crystal; space group; system; functional; remark; result
In₆PAs₅; Pm; Sb substituting for As (Sb_As) (site 4 of 5), 1 in 10; revPBE+D3(BJ); -; calculated electronic gap between occupied and empty levels 0.000 eV
ordered Sn₀.₁₂₅Si₀.₃₇₅Ge₀.₅; Cm; neutral Si antisite on the Ge site (Si_Ge) (site 2 of 4), 32-atom cell; GFN1-xTB (tight binding); -; calculated electronic gap between occupied and empty levels 0.057 eV
CrReO₄; P4̄3m; -; LDA+U; -; calculated electronic gap between occupied and empty levels 0.093 eV
Ge₅Si₇; P1; Al substituting for Ge (Al_Ge) (site 5 of 5), 1 in 10; GFN1-xTB (tight binding); -; calculated electronic gap between occupied and empty levels 0.000 eV
rhombohedral Sb2Te3; R-3m; neutral Te vacancy (6-fold site), 35-atom cell; r2SCAN+D3(BJ); -; calculated electronic gap between occupied and empty levels 0.000 eV
ordered W₀.₅Mo₀.₅STe; P6̄m2; -; HSE06 hybrid DFT; -; calculated electronic gap between occupied and empty levels 0.000 eV
ordered In₀.₅Ga₀.₅N; P3m1; O substituting for N (O_N) (site 2 of 6), 1 in 18; DFT (PBE); -; calculated electronic gap between occupied and empty levels 0.000 eV
Ca₂Mg₄AsBi₃; P3m1; neutral vacant Bi site (Va_Bi) (site 3 of 3), 30-atom cell; HSEsol; -; "calculated electronic gap between occupied and empty levels 0.000 eV; largest atomic spin magnetic moment 0.027 μ_B"
ordered W₀.₂₅Mo₀.₇₅Se₂; Pmm2; neutral W self-interstitial (Wᵢ), 24-atom cell; DFT (PBE); -; calculated electronic gap between occupied and empty levels 0.000 eV
ordered InP₀.₄As₀.₂Sb₀.₄; Cm; neutral vacant In site (Va_In) (next to 1 As and 3 Sb), 30-atom cell; r2SCAN meta-GGA; doubtful: the moment doesn't fit the electron count, so bands are partly filled on this k-mesh; calculated electronic gap between occupied and empty levels 0.000 eV
ordered InP₀.₂As₀.₈; Cm; Se substituting for As (Se_As) (site 1 of 4), 1 in 12; DFT (PBEsol); -; calculated electronic gap between occupied and empty levels 0.000 eV
ordered W₀.₅Mo₀.₅S₁.₅Se₀.₅; P3m1; Fe substituting for Mo (Fe_Mo), 1 in 4; r2SCAN meta-GGA; -; calculated electronic gap between occupied and empty levels 0.071 eV
Na3BiO4; P2/c; neutral Bi vacancy, 32-atom cell; DFT (PBEsol); -; calculated electronic gap between occupied and empty levels 0.000 eV
Ga2PSb; P-4m2; neutral P-on-Sb antisite, under +1% of biaxial strain in the (001) plane, 32-atom cell; DFT (PBEsol); -; calculated electronic gap between occupied and empty levels 0.097 eV
ZrSiC2; P63mc; Sc substituting for Zr, 25% Sc; rSCAN; doubtful: the moment doesn't fit the electron count, so bands are partly filled on this k-mesh; calculated electronic gap between occupied and empty levels 0.000 eV
TiSi₄C₅; R3m; N substituting for C (N_C) (site 4 of 5), 20% N; DFT-LDA; -; calculated electronic gap between occupied and empty levels 0.000 eV
SnPb2Si3Ge6; P31m; In substituting for Pb, 1 in 6; r2SCAN meta-GGA; -; calculated electronic gap between occupied and empty levels 0.000 eV
rock-salt ScN; -; -; RPBE; -; calculated electronic gap between occupied and empty levels 0.000 eV
ordered MoS₁.₅Se₀.₅; Pmn2₁; neutral vacant S site (Va_S) (site 2 of 3), 24-atom cell; PBE+rVV10L; -; calculated electronic gap between occupied and empty levels 0.118 eV
ordered BiI₀.₇₅Br₀.₂₅; Cm; Te substituting for Bi (Te_Bi) (site 3 of 4), 1 in 12; BLYP+D3; -; calculated electronic gap between occupied and empty levels 0.000 eV
GeSi₁₁; P3m1; neutral H at an interstitial site (Hᵢ), 48-atom cell; DFT (PBEsol); doubtful: the moment doesn't fit the electron count, so bands are partly filled on this k-mesh; calculated electronic gap between occupied and empty levels 0.000 eV
Ba3SrS4; Pm-3m; neutral Sr vacancy, 32-atom cell; HSE06 hybrid DFT; doubtful: the step to a band edge, which was taken from another method's bands, may not hold here; calculated electronic gap between occupied and empty levels 0.168 eV
LaAlSi; I4₁md; neutral La antisite on the Al site (La_Al), 30-atom cell; WC; -; calculated electronic gap between occupied and empty levels 0.000 eV
NbP; I41md; W substituting for Nb, 1 in 18; DFT (PBE); -; calculated electronic gap between occupied and empty levels 0.000 eV
HgZnTe2; P3m1; Ga substituting for Zn, 25% Ga; PBE+D3(BJ); -; calculated electronic gap between occupied and empty levels 0.000 eV
CdInAlO₄; R3m; N substituting for O (N_O) (site 4 of 4), 1 in 16; PBEsol0; -; "calculated electronic gap between occupied and empty levels 0.000 eV; net spin magnetisation per cell 1 μ_B; largest atomic spin magnetic moment 0.541 μ_B"
Mg3Ti2O7; Cmc21; V substituting for Ti, 25% V; HSE03; -; "calculated electronic gap between occupied and empty levels 2.542 eV; net spin magnetisation per cell 1 μ_B; largest atomic spin magnetic moment 0.967 μ_B"
Ta₂O₅; Pmmn; Mo substituting for Ta (Mo_Ta), 12.5% Mo; HSEsol; -; calculated electronic gap between occupied and empty levels 1.598 eV
K₂TaSbO₆; P4/mmm; N substituting for O (N_O) (next to 2 Ta), 16.7% N; optB88-vdW; -; calculated electronic gap between occupied and empty levels 0.000 eV
CdHg₃Zn₂Te₆; P1; -; PBEsol+D3; -; calculated electronic gap between occupied and empty levels 0.194 eV
MoSSe; P63mc; N substituting for S, 1 in 8; DFT-LDA; -; calculated electronic gap between occupied and empty levels 0.000 eV
WMoS2Se2; P3m1; neutral S-on-Mo antisite, 24-atom cell; HSE06 hybrid DFT; doubtful: the step to a band edge, which was taken from another method's bands, may not hold here; calculated electronic gap between occupied and empty levels 0.000 eV